Simulation summary

[scalar-relativistic ωB97M-V] an isolated pair of neutral Ti and Cd atoms, lowest electronic state found, classical scattering by the repulsive part of the potential, by centre-of-mass energy (remark: not checked against measurements): momentum-transport cross section for collisions at 100 eV = 4.30 Å², momentum-transport cross section for collisions at 300 eV = 2.58 Å², momentum-transport cross section for collisions at 1000 eV = 1.40 Å², momentum-transport cross section for collisions at 3000 eV = 0.718 Å²
[scalar-relativistic LDA] isolated neutral Zn–Y atom pair, lowest-lying state found, classical elastic scattering, repulsive part of the interaction, vs. relative kinetic energy (remark: not checked against measurements): momentum-transport cross section for collisions at 100 eV = 4.06 Å², momentum-transport cross section for collisions at 300 eV = 2.49 Å², momentum-transport cross section for collisions at 1000 eV = 1.39 Å², momentum-transport cross section for collisions at 3000 eV = 0.737 Å²
[scalar-relativistic r²SCAN] an isolated pair of neutral Zr and Mo atoms, lowest electronic state found, classical scattering by the repulsive part of the potential, by centre-of-mass energy (remark: not checked against measurements): momentum-transport cross section for collisions at 100 eV = 4.46 Å², momentum-transport cross section for collisions at 300 eV = 2.99 Å², momentum-transport cross section for collisions at 1000 eV = 1.71 Å², momentum-transport cross section for collisions at 3000 eV = 0.891 Å²
[scalar-relativistic MP2] an isolated pair of neutral Xe and W atoms, lowest electronic state found, classical scattering by the repulsive part of the potential, by centre-of-mass energy (remark: not checked against measurements; less sure, as one determinant describes the pair poorly): momentum-transport cross section for collisions at 100 eV = 5.94 Å², momentum-transport cross section for collisions at 300 eV = 3.80 Å², momentum-transport cross section for collisions at 1000 eV = 2.16 Å²
[scalar-relativistic MP2] isolated neutral Ge–Sn atom pair, lowest-lying state found, classical elastic scattering, repulsive part of the interaction, vs. relative kinetic energy (remark: not checked against measurements): momentum-transport cross section for collisions at 100 eV = 4.47 Å², momentum-transport cross section for collisions at 300 eV = 2.91 Å²
[scalar-relativistic r²SCAN] an isolated pair of neutral Fe and Rh atoms, lowest electronic state found, classical scattering by the repulsive part of the potential, by centre-of-mass energy (remark: not checked against measurements): momentum-transport cross section for collisions at 100 eV = 3.68 Å², momentum-transport cross section for collisions at 300 eV = 2.39 Å², momentum-transport cross section for collisions at 1000 eV = 1.37 Å², momentum-transport cross section for collisions at 3000 eV = 0.737 Å²
[scalar-relativistic CCSD(T)] isolated neutral Cu–Cd atom pair, lowest-lying state found, classical elastic scattering, repulsive part of the interaction, vs. relative kinetic energy (remark: not checked against measurements): momentum-transport cross section for collisions at 100 eV = 4.38 Å², momentum-transport cross section for collisions at 300 eV = 2.75 Å²
[scalar-relativistic PBE0] isolated neutral N–Cs atom pair, lowest-lying state found, classical elastic scattering, repulsive part of the interaction, vs. relative kinetic energy (remark: not checked against measurements): momentum-transport cross section for collisions at 100 eV = 3.12 Å², momentum-transport cross section for collisions at 300 eV = 1.84 Å², momentum-transport cross section for collisions at 1000 eV = 0.874 Å², momentum-transport cross section for collisions at 3000 eV = 0.391 Å²
[scalar-relativistic MP2] an isolated pair of neutral I and Pt atoms, lowest electronic state found, classical scattering by the repulsive part of the potential, by centre-of-mass energy (remark: not checked against measurements; less sure, as one determinant describes the pair poorly): momentum-transport cross section for collisions at 3000 eV = 1.26 Å²
[scalar-relativistic ωB97M-V] isolated neutral Sc–Ru atom pair, lowest-lying state found, classical elastic scattering, repulsive part of the interaction, vs. relative kinetic energy (remark: not checked against measurements): momentum-transport cross section for collisions at 100 eV = 3.63 Å², momentum-transport cross section for collisions at 300 eV = 2.36 Å², momentum-transport cross section for collisions at 1000 eV = 1.33 Å², momentum-transport cross section for collisions at 3000 eV = 0.670 Å²
[scalar-relativistic LDA] isolated neutral Al–Mo atom pair, lowest-lying state found, classical elastic scattering, repulsive part of the interaction, vs. relative kinetic energy (remark: not checked against measurements): momentum-transport cross section for collisions at 100 eV = 3.68 Å², momentum-transport cross section for collisions at 300 eV = 2.17 Å², momentum-transport cross section for collisions at 1000 eV = 1.05 Å², momentum-transport cross section for collisions at 3000 eV = 0.499 Å²
[scalar-relativistic ωB97M-V] an isolated pair of neutral S and Co atoms, lowest electronic state found, classical scattering by the repulsive part of the potential, by centre-of-mass energy (remark: not checked against measurements): momentum-transport cross section for collisions at 100 eV = 2.86 Å², momentum-transport cross section for collisions at 300 eV = 1.76 Å², momentum-transport cross section for collisions at 1000 eV = 0.910 Å², momentum-transport cross section for collisions at 3000 eV = 0.427 Å²
[scalar-relativistic LDA] isolated neutral B–Ne atom pair, lowest-lying state found, classical elastic scattering, repulsive part of the interaction, vs. relative kinetic energy (remark: not checked against measurements): momentum-transport cross section for collisions at 100 eV = 1.26 Å², momentum-transport cross section for collisions at 300 eV = 0.666 Å², momentum-transport cross section for collisions at 1000 eV = 0.244 Å², momentum-transport cross section for collisions at 3000 eV = 0.0791 Å²
[scalar-relativistic PBE0] isolated neutral Ge–Re atom pair, lowest-lying state found, classical elastic scattering, repulsive part of the interaction, vs. relative kinetic energy (remark: not checked against measurements): momentum-transport cross section for collisions at 100 eV = 4.62 Å², momentum-transport cross section for collisions at 300 eV = 2.95 Å², momentum-transport cross section for collisions at 1000 eV = 1.67 Å², momentum-transport cross section for collisions at 3000 eV = 0.945 Å²
[scalar-relativistic CCSD(T)] isolated neutral Fe–Hg atom pair, lowest-lying state found, classical elastic scattering, repulsive part of the interaction, vs. relative kinetic energy (remark: not checked against measurements; less sure, as one determinant describes the pair poorly): momentum-transport cross section for collisions at 100 eV = 4.67 Å², momentum-transport cross section for collisions at 300 eV = 2.89 Å²
[scalar-relativistic LDA] isolated neutral Cr–I atom pair, lowest-lying state found, classical elastic scattering, repulsive part of the interaction, vs. relative kinetic energy (remark: not checked against measurements): momentum-transport cross section for collisions at 100 eV = 4.61 Å², momentum-transport cross section for collisions at 300 eV = 2.86 Å², momentum-transport cross section for collisions at 1000 eV = 1.49 Å², momentum-transport cross section for collisions at 3000 eV = 0.775 Å²
[scalar-relativistic Hartree-Fock] isolated neutral Ca–As atom pair, lowest-lying state found, classical elastic scattering, repulsive part of the interaction, vs. relative kinetic energy (remark: not checked against measurements): momentum-transport cross section for collisions at 100 eV = 4.03 Å², momentum-transport cross section for collisions at 300 eV = 2.34 Å², momentum-transport cross section for collisions at 1000 eV = 1.13 Å², momentum-transport cross section for collisions at 3000 eV = 0.558 Å²
[scalar-relativistic Hartree-Fock] isolated neutral H–As atom pair, lowest-lying state found, classical elastic scattering, repulsive part of the interaction, vs. relative kinetic energy (remark: not checked against measurements): momentum-transport cross section for collisions at 100 eV = 0.897 Å², momentum-transport cross section for collisions at 300 eV = 0.383 Å², momentum-transport cross section for collisions at 1000 eV = 0.135 Å², momentum-transport cross section for collisions at 3000 eV = 0.0427 Å²
[scalar-relativistic ωB97M-V] isolated neutral Zn–Tc atom pair, lowest-lying state found, classical elastic scattering, repulsive part of the interaction, vs. relative kinetic energy (remark: not checked against measurements): momentum-transport cross section for collisions at 100 eV = 4.13 Å², momentum-transport cross section for collisions at 300 eV = 2.56 Å², momentum-transport cross section for collisions at 1000 eV = 1.41 Å², momentum-transport cross section for collisions at 3000 eV = 0.771 Å²
[scalar-relativistic PBE0] isolated neutral C–Cd atom pair, lowest-lying state found, classical elastic scattering, repulsive part of the interaction, vs. relative kinetic energy (remark: not checked against measurements): momentum-transport cross section for collisions at 100 eV = 2.59 Å², momentum-transport cross section for collisions at 300 eV = 1.50 Å², momentum-transport cross section for collisions at 1000 eV = 0.734 Å², momentum-transport cross section for collisions at 3000 eV = 0.320 Å²
[scalar-relativistic LDA] an isolated pair of neutral Pd and Pt atoms, lowest electronic state found, classical scattering by the repulsive part of the potential, by centre-of-mass energy (remark: not checked against measurements): momentum-transport cross section for collisions at 100 eV = 5.18 Å², momentum-transport cross section for collisions at 300 eV = 3.45 Å², momentum-transport cross section for collisions at 1000 eV = 2.04 Å², momentum-transport cross section for collisions at 3000 eV = 1.16 Å²
[scalar-relativistic ωB97M-V] isolated neutral Sb–Ba atom pair, lowest-lying state found, classical elastic scattering, repulsive part of the interaction, vs. relative kinetic energy (remark: not checked against measurements): momentum-transport cross section for collisions at 100 eV = 6.35 Å², momentum-transport cross section for collisions at 300 eV = 3.91 Å², momentum-transport cross section for collisions at 1000 eV = 2.16 Å², momentum-transport cross section for collisions at 3000 eV = 1.14 Å²
[scalar-relativistic MP2] isolated neutral Sb–Bi atom pair, lowest-lying state found, classical elastic scattering, repulsive part of the interaction, vs. relative kinetic energy (remark: not checked against measurements): momentum-transport cross section for collisions at 100 eV = 6.08 Å², momentum-transport cross section for collisions at 300 eV = 4.03 Å²
[scalar-relativistic r²SCAN] As + As system (two neutral atoms in free space), lowest-lying state found, classical elastic scattering, repulsive part of the interaction, vs. relative kinetic energy (remark: not checked against measurements): momentum-transport cross section for collisions at 100 eV = 3.91 Å², momentum-transport cross section for collisions at 300 eV = 2.44 Å², momentum-transport cross section for collisions at 1000 eV = 1.37 Å², momentum-transport cross section for collisions at 3000 eV = 0.709 Å²